Computed values

Within GGA-PBEsol, the (11-20) surface of TiTaC in P3m1 (10.7 Å film) is found to have an average DOS within approximately ±0.2 eV of the Fermi level of 0.814 states/eV per atom.